Computed values

Formula  Symmetry  Theory  Modulus of rigidity (G) [GPa]  Elastic modulus [GPa]
YbAuSi  P63/mmc  DFT-r2SCAN  40  103